Calculations on a complex of a Ga-site vacancy and Hf at the In position in monoclinic IGZO (P2/m, no. 10) (chemically ordered cations, lowest-energy relaxed structure in each charge state) with HSEsol (remark: not checked against measurements) yield a transition level above valence band (-1/-2) of 1.33 eV, a pressure coefficient of the transition level's height above the valence band (-1/-2) of -4 meV/GPa and a pressure coefficient of the transition level's depth below the conduction band (-1/-2) of 27 meV/GPa.
Calculations on an ordered monolayer of the thiol C8H18S (R-SH → RS* + H*, R = octyl, H* on a surface anion) on HfO2(-111) (monoclinic, clean surface) with BEEF-vdW on rev-vdW-DF2 geometries (remark: this kind of calculation missed its lab check; at one density or more, protons moved, so the layer isn't quite the equation's product) yield a packing density with the lowest energy per molecule (out of 2.29 and 4.58) of 2.29 molecules/nm².
With LAK + Boltzmann transport with a constant mean free path, we obtain for orthorhombic ScOs3B4 (Cmcm, no. 63) (r2SCAN-optimized geometry with lattice parameters a < c < b) (remark: not checked against measurements) a transverse orbital magnetoresistance Δρ/ρ (averaged over three axes, with field times mean free path at 100 T nm) of 0.53 %, a transverse orbital magnetoresistance Δρ/ρ (averaged over three axes, with field times mean free path at 1000 T nm) of 27 %, a longitudinal orbital magnetoresistance Δρ/ρ (averaged over three axes, with field times mean free path at 100 T nm) of 0.14 % and a longitudinal orbital magnetoresistance Δρ/ρ (averaged over three axes, with field times mean free path at 1000 T nm) of 7.1 %.
With optB88-vdW//r2SCAN+rVV10, we obtain for the reaction [C6H13S]* + Hf(NMe2)4 → NMe2* + [C6H13S]Hf(NMe2)3 (Hf(NMe2)4 = tetrakis(dimethylamido)hafnium) at a full inhibitor layer of hexanethiol (bound by HexSH → C6H13S* + ½ H2; 6.1 per nm²) on bare W(110) surface (lateral cell area: 1.48 nm²) (remark: not checked against measurements; from a constrained structure, not a true saddle) a transition-state energy (relative to the separated reactants) of 11.34 eV and an activation barrier (from the adsorbed state) of 11.91 eV.
With r2SCAN+rVV10, we obtain for H2 adsorbed on amorphous SiO2 with 4.1 OH per nm², carrying the product of O-H* + MoOF4 → O-MoOF3* + HF (1.45 nm² cell) (remark: one patch of a glass that a learned potential made; the slab has a lower form) a change in the cell's dipole moment on adsorption (positive if its positive end points outward) of 0.00 e Å, a zero-point correction to the adsorption energy of 0.04 eV and a harmonic entropy of adsorption (250 °C, 1 bar) of -62 J/(mol K).
With DD-RSH-CAM, we obtain for Be at the C position in 4H-silicon carbide (P63mc, no. 186) (at the 2a Wyckoff position with 4 Si nearest neighbours, average distance 1.89 Å) (remark: a further charge may be stable) a highest stable charge of 4 e and a lowest stable charge of -2 e.
Calculations on the reaction C4H9S* + H2O → BuSH + OH* at a full inhibitor layer of butanethiol (bound by BuSH + OH* → C4H9S* + H2O; 3.0 per nm²) on monoclinic ZrO2(-111), hydroxylated (4.5 bridging OH per nm²) (lateral cell area: 1.33 nm²) with ωB97M-V//r2SCAN+rVV10 (remark: r2SCAN+rVV10 missed its lab check on layers' densities and losses) yield an activation barrier (from the adsorbed state) of 0.74 eV, a transition-state energy (relative to the separated reactants) of -0.19 eV, a reaction energy (from the separated reactants to the adsorbed products) of -0.48 eV, a reaction energy (from the separated reactants to the separated products) of 0.60 eV and a desorption energy of the gaseous product of 1.08 eV.
With CCSD(T)//ωB97X-D3(BJ), we obtain for gaseous Ru(PH3) (name: (phosphine)ruthenium) (remark: not checked against measurements; a ground state's spin is unsure) an anion vertical detachment energy of 0.75 eV.
With PBEsol, we obtain for the band of the bend of GeH bonded to three Si (2 modes per cell) at the reacting site after the step GeH4(g) → GeH3* + H* (at neighbouring atoms of two dimers in one row (bare Ge and bare Ge)) on clean Si(001)-2×1 (2.4 nm² cell) (remark: the product may have lower forms) a harmonic wavenumber (intensity-weighted mean) of 540 cm-1.
Calculations on an ordered monolayer of the thiol C6H6S (R-SH → RS* + ½ H2, R = phenyl) on pristine Ru(0001) (areal density 4.54 nm⁻², 2-molecule supercell) with optB88-vdW on rev-vdW-DF2 geometries (remark: not checked against measurements) yield a reaction energy per molecule (from the uncoated surface and the gas, negative if favourable) of -2.42 eV.
With PBEsol ΔSCF on r2SCAN geometries, we obtain for a complex of C at the O position and C at the O position in α-alumina (charge +2, atom: C with 1 C at 1.25 Å and 3 Al at 2.01 to 2.13 Å, part of the defect) (remark: such values missed their lab check; less sure, as charge may have moved towards the hole) a core-level C 1s binding-energy shift (relative to C on Al's site at charge +1) of -6.44 eV.
With r2SCAN+rVV10, we obtain for one H2O molecule in amorphous Y2O3 network (lowest-energy interstitial site of one cell, centre 2.45 Å from the nearest pristine host atom, shortest contact with the host H···O 1.54 Å, static configuration) (remark: a learned potential made the glass; for the intact gas, which may also react with the glass) a harmonic wavenumber of the guest with the glass held still (7th highest mode) of 370 cm-1, a harmonic wavenumber of the guest with the glass held still (8th highest mode) of 330 cm-1 and a harmonic wavenumber of the guest with the glass held still (9th highest mode) of 190 cm-1.
Calculations on the reaction cyclo[CCHCHCHCH]* → cyclo[CCCHCHCH]* + H* on Al/Sc-terminated Al3Sc(111) precovered with 13.8 Al per nm² (simulation cell of 1.16 nm² in the surface plane) with harmonic transition-state theory on RPBE//rev-vdW-DF2 yield a log10 of the forward rate constant in s⁻¹ (200 °C) of 3.7, a log10 of the forward rate constant in s⁻¹ (300 °C) of 5.4 and a log10 of the forward rate constant in s⁻¹ (400 °C) of 6.6.
With G0W0@r2SCAN + r2SCAN+rVV10 relaxation energies, we obtain for Sc at the W position in 2H-tungsten disulfide (P63/mmc, no. 194) (remark: less sure for a partly filled d or f shell; not converged with the cell's size; not checked against measurements) a transition level above valence band (-1/-2) of 0.99 eV.
With TASK, we obtain for interstitial O near the interface of amorphous Al2O3 on amorphous InGaZn4O7 (0.6 Å into the amorphous InGaZn4O7 from interface 2, bonded to 1 In + 1 O + 1 Zn at charge 0, bonded to 1 Al + 2 In + 1 Zn at charge -2) (remark: one site in one model; shallow levels aren't counted) a stable charge with the Fermi level at the VBM of amorphous InGaZn4O7 of 0.00 e and a stable charge with the Fermi level at the CBM of amorphous InGaZn4O7 of -2 e.
With r2SCAN, we obtain for a free-standing 1.84 nm thick (110) film of tetragonal copper dialuminide (I4/mcm, no. 140) (17 atomic layers, Al termination on both faces, as-cut d_12 = 1.35 Å to the subsurface Al layer, ordered H overlayer on the top face, coverage 4.9 atoms nm⁻², T = 300 K, I ∥ [001], atomic-sphere projection) a share of the ballistic conductance (on the adsorbed H) of 0.3 %, a share of the ballistic conductance (layer 1 from the top, Al) of 3.9 %, a share of the ballistic conductance (layer 2 from the top, Al) of 2.3 %, a share of the ballistic conductance (layer 3 from the top, Cu) of 12.0 %, a share of the ballistic conductance (layer 4 from the top, Al) of 2.3 % and a share of the ballistic conductance (layer 5 from the top, Al) of 5.4 %.
With r2SCAN+rVV10, we obtain for polar orthorhombic (Pca21) HfO2 with Nb on 12.5% of the cation sites and N on 6.25% of the anion sites (stress-free, one quasi-random Hf28Nb4O60N4 cell) (remark: not checked against measurements) a Hill bulk modulus of 229 GPa and a Hill shear modulus of 120 GPa.
With ωB97M-V/SMD//B3LYP-D4 with 12 explicit outer waters, we obtain for the water-solvated [TiF(OH)3(H2O)2] complex (singlet with an octahedral ligand arrangement) a total intrinsic atomic orbital charge on the outer waters of 0.08 e.
With PBEsol, we obtain for anatase TiO2 with 2 V for Ti and 2 N for O in 8 formula units (lowest arrangement found, stress-free, space group P21, the ideal anatase cell's axes a ≤ b, single domain at 0 K and fixed strain) (remark: the same calculation in r2SCAN+rVV10 missed its lab check; the cell is polar, so this may be a frozen ferroelectric's response) a lowest principal static permittivity of 27.7, a middle principal static permittivity of 48.6 and a highest principal static permittivity of 54.4.
Calculations on the gas-phase ion-pair formation e⁻ + BH2(SiMe3) → BH(SiMe3)⁺ + H⁻ + e⁻ with r2SCAN-D4//ωB97X-D3(BJ) (remark: not checked against measurements) yield a thermochemical threshold energy at 0 K of 10.44 eV.
Calculations on the surface reaction Ti(CH3)Cl3* + SiH3* ⟶ Ti(CH3)Cl2* + SiH3Cl* on the Si-terminated C54-TiSi2(111) slab with harmonic transition-state theory on r2SCAN+rVV10//rev-vdW-DF2 (remark: the same calculation in rev-vdW-DF2 missed its lab check on barriers) yield a log10 of the forward rate constant in s⁻¹ (200 °C, per site at unit coverages) of 2.0, a log10 of the forward rate constant in s⁻¹ (300 °C, per site at unit coverages) of 3.9 and a log10 of the forward rate constant in s⁻¹ (400 °C, per site at unit coverages) of 5.3.
Calculations on wurtzite AlN with Mg on 2.08% of the cation sites and O on 2.08% of the anion sites (stress-free, one quasi-random Al47MgN47O cell, single domain) with HSE06 (remark: not checked against measurements) yield an elastic constant C11 of 400 GPa, an elastic constant C12 of 140 GPa, an elastic constant C13 of 110 GPa, an elastic constant C33 of 371 GPa and an elastic constant C44 of 121 GPa.
With r2SCAN+rVV10, we obtain for a shorted capacitor of polar (Pca21) Hf0.5Zr0.5O2 (001) between W(110) electrodes (8 cation planes thick, ordered alloy, bcc W strained to fit the film, abrupt single-domain model, polarization counted from cubic fluorite, with Al in place of all the outermost cations and 1/2 O removed for each outermost cation at its top interface, polarized away from the top interface, planes counted from the interface that the polarization points away from) (remark: not checked against measurements) an out-of-plane polar cation-anion offset in cation plane 2 of 0.29 Å, an out-of-plane polar cation-anion offset in cation plane 3 of 0.26 Å, an out-of-plane polar cation-anion offset in cation plane 4 of 0.27 Å, an out-of-plane polar cation-anion offset in cation plane 5 of 0.28 Å, an out-of-plane polar cation-anion offset in cation plane 6 of 0.28 Å and an out-of-plane polar cation-anion offset in cation plane 7 of 0.28 Å.
Calculations on the reaction Rh(CH2CHCH2)3* + O* → Rh(CH2CHCH2)2* + CH2CHCH2O* on Rh(111) precovered with 5.1 O per nm² (simulation cell of 1.57 nm² in the surface plane) with optB88-vdW//rev-vdW-DF2 (remark: the same calculation in rev-vdW-DF2 missed its lab check on clean surfaces' barriers; the barrier may be too high, as the path starts above the reactants' lowest state; the barrier may be too low, as DFT didn't follow the whole path; DFT didn't follow the whole path) yield an activation barrier from the separately adsorbed reactants of 1.97 eV.
Calculations on polar orthorhombic (Pca21) HfO2 with In on 6.25% of the cation sites and compensating vacancies on 1.56% of the O sites ((111) film at +2% biaxial strain, one quasi-random Hf30In2O63 cell) with r2SCAN+rVV10 (remark: not checked against measurements) yield a lattice constant a of 5.286 Å, a lattice constant b of 5.069 Å and a lattice constant c of 5.088 Å.
Calculations on interstitial C in zinc-blende SiGe (F-43m) (an ordered alloy, charge +1, spin 1/2, about C2v symmetry, nucleus: Si with 4 Ge at 2.38 to 2.40 Å, 6.94 Å from the atom with the most spin, mean of 4 alike) with HSE06 (remark: sensitive to the k-mesh; the isotropic part lacks core polarization) yield an isotropic ²⁹Si hyperfine coupling a of -3.87 MHz and an axial ²⁹Si hyperfine coupling b (A∥ = a + 2b) of -0.17 MHz.
Calculations on the dissociation of adsorbed MoO2Br2 into adsorbed MoO2Br and Br on Mo(110) with RPBE//rev-vdW-DF2 (remark: it probably has a faster way to split) yield an activation barrier from the adsorbed reactant of 0.23 eV and an energy of the transition state relative to the gas-phase reactant of -3.07 eV.
With r2SCAN+rVV10, we obtain for O-deficient, Mg-doped monoclinic HfO2 (P21/c), 3.12% of cation sites holding Mg and 1.56% of O sites empty for charge neutrality (on a (111) polar-phase template at -3% epitaxial strain, in its own energetically favored orientation, one Hf31MgO63 quasirandom configuration) (remark: not checked against measurements; the monoclinic phase is strongly distorted) an energy relative to the polar Pca21 film of -11.4 meV per formula unit.
Calculations on Cd on Al's site at the intrinsic stacking fault on (111) in Al (Fm-3m) (relative to its site in the bulk) with RPBE on rescaled r2SCAN geometries (VASP) (remark: not checked against measurements) yield a site energy (1.2 Å from the fault's middle, in hexagonal stacking) of -0.028 eV and a site energy (3.5 Å from the fault's middle, in cubic stacking) of 0.012 eV.
Calculations on gaseous Ti(O)H (name: hydridooxotitanium) with ωB97M-V//ωB97X-D3(BJ) (remark: not checked against measurements) yield an adiabatic ionization energy of 7.76 eV, a vertical electron affinity of 0.97 eV, an adiabatic electron affinity of 1.05 eV and an anion vertical detachment energy of 1.10 eV.
With optB88-vdW//rev-vdW-DF2, we obtain for the reaction Ir(CH2CHCHCH2)(Cp)* → Ir(Cp)* + CH2CHCHCH2* on Ir(111) (remark: this method puts whole depositions too far uphill) a reaction energy (each species adsorbed separately) of -3.05 eV.
With HSE06-D3(BJ)//r2SCAN+rVV10, we obtain for the reaction HfCp(NMe2)3 → Hf(C5H5)(NMe2)2* + NMe2* (HfCp(NMe2)3 = (cyclopentadienyl)tris(dimethylamido)hafnium) on amorphous MoO3 with 4.1 OH per nm² (a model of molybdenum's native oxide) (1.46 nm² cell) (remark: not checked against measurements; its electronic state is in doubt; one patch of a glass that a learned potential made) a reaction energy (from the separated reactants to the adsorbed products, with the surface annealed) of -1.66 eV.